r²SCAN+U gives gadolinium chromate(V) (GdCrO$_4$) (I4$_1$22, #98) a mean Gd spin moment together with the spin it induces in its surroundings of 7 μB and a mean Cr spin moment together with the spin it induces in its surroundings of 1 μB.
DFT (r2SCAN) gives Sr$_2$Au$_6$ZnGe (C2/m, #12) a ρλ product along the least favorable axis of 33.7 ×10⁻¹⁶ Ω m².
DFT (r2SCAN) gives MgBeB$_{14}$ (Imma, #74) an energy separation between the two highest valence bands of 0.02 eV.
r²SCAN+rVV10 predicts that CaLaY$_2$Bi$_4$ (P2/m, #10) has a La 5d electron count per atom (filled states) of 2.0, a La 4f electron count per atom (filled states) of 0.2, an occupied La 4f band center relative to the Fermi level of -0.83 eV, an Y 4d electron count per atom (filled states) of 1.9, a Bi 6s electron count per atom (filled states) of 1.7 and an occupied Bi 6s band center relative to the Fermi level of -10.01 eV.
DFT (r2SCAN) gives Rb$_2$KMnH$_6$ (Fm$\bar{3}$m, #225) a magnitude of C$_Q$(K) of 0.357 MHz, a position of the highest-frequency peak in the potassium NQR spectrum of 0.178 MHz, a zz component of the Mn electric-field-gradient tensor in its principal axis system of 13.8 ×10²¹ V/m², a quadrupole asymmetry parameter for manganese of 0.00, a magnitude of C$_Q$(Mn) of 110 MHz and a position of the highest-frequency peak in the manganese NQR spectrum of 33.1 MHz.
DFT (r2SCAN) predicts that ScPd$_8$ (I4/mmm, #139) has a plasma frequency ω$_p$ of 5.04 eV, a √⟨v_F²⟩ of 3.62 ×10⁵ m/s, a ρ$_0$ × λ of 9.05 ×10⁻¹⁶ Ω m², a plasma frequency along the direction where it is lowest of 4.96 eV, a plasma frequency along the direction where it is highest of 5.20 eV and a ρ$_{0λ}$ along the best axis of 8.23 ×10⁻¹⁶ Ω m².
r²SCAN+rVV10 predicts that La$_8$As$_3$Se$_5$ (R$\bar{3}$m, #166) has an average net Bader charge per La atom of 1.60 e, an average net Bader charge per As atom of -1.81 e and an average net Bader charge per Se atom of -1.47 e.
DFT (r2SCAN) predicts that Mg5CrS6 (C2/m) has a conduction-band density-of-states effective mass of 5.8 m₀, an effective density of states for electrons at T = 300 K of 3.5e+20 cm⁻³, a ΔE to next CB (same spin) of 1.00 eV, an effective mass (holes) of 2.5 m₀, a hole DOS effective mass of 3.8 m₀ and an effective density of states in the valence band at 300 K of 1.9e+20 cm⁻³.
DFT (r2SCAN) gives Ca$_7$Ag$_2$Au$_2$ (Imm2, #44) a VLT (10 nm film) of 50 %, a spectral extent of optical hyperbolicity of 0.00 eV and a mean imaginary part of the interband dielectric function from 800 to 2500 nm of 34.
DFT (r2SCAN) gives ZrNb$_3$Ru$_4$ (Pmmm, #47) a shortest Nb–Ru bond length of 2.71 Å and a shortest Zr–Ru bond length of 2.76 Å.
r²SCAN+rVV10 shifted to the HSE06 gap gives CeYH$_2$Br$_4$ (P$\bar{6}$m2, #187) a long-wavelength index of refraction of 1.90, an ε$_∞$ of 3.61, a refractive index at a wavelength of 589 nm of 1.93, an optical anisotropy Δn in the long-wavelength limit of 0.068, a refractive-index anisotropy at 589 nm of 0.077 and a V$_d$ of 42.
DFT (r2SCAN) gives Li$_7$Mg (Fm$\bar{3}$m, #225) a zz component of the Mg electric-field-gradient tensor in its principal axis system of 0.00 ×10²¹ V/m².